PBEsol ΔSCF on HSE06 geometries run on HfO2 on SiO2/Si(110), Hf atom (bonded to 5 O at 2.00 to 2.18 Å and 1 H at 2.04 Å; bonded to the added H; 4.0 Å into the amorphous HfO2 from the SiO2/HfO2 interface nearest the channel's lower face) at interstitial H (charge -1; 3.7 Å into the amorphous HfO2 from the SiO2/HfO2 interface nearest the channel's lower face) in a stack (remark: atoms' shifts narrowly missed their lab check; one small model of the interface; includes a wider rearrangement of the stack; a final state kept from drawing electrons into an empty level; the frozen core made Hf's shifts 21% too large in test molecules) finished: Hf 4f binding energy shift relative to the average inside the defect-free amorphous HfO2 = -0.22 eV, initial-state contribution to the Hf 4f core-level shift relative to the mean line position inside defect-free amorphous HfO2 = -0.14 eV, screening contribution to the Hf 4f binding-energy shift with respect to the average inside the a-HfO2 without the defect = -0.08 eV
r2SCAN ΔSCF run on monoclinic HfO2, Ca(Hf)-V(O), charge 0, on the O site with 3 Hf at 2.04 to 2.14 Å, atom: Hf with 6 O at 2.02 to 2.15 Å, 2.3 Å from the defect (remark: such values missed their lab check, which had only other elements; the frozen core may make Hf's shifts 10 to 20% too large) finished: Hf 4f binding energy shift with respect to the pristine bulk = 0.27 eV, initial-state contribution to the Hf 4f core-level shift relative to the perfect crystal = 0.25 eV, screening contribution to the Hf 4f binding-energy shift with respect to the pristine crystal = 0.02 eV